Computed values

r2SCAN+rVV10 gives KCaICl2 (Cmcm) a ⟨m*⟩(heavier carrier)/⟨m*⟩(lighter carrier) of 1.02.
r2SCAN+rVV10 predicts that tetragonal Li$_{4}$AgCl$_{5}$ (I4/mmm) has a ⟨m*⟩(heavier carrier)/⟨m*⟩(lighter carrier) of 1.03.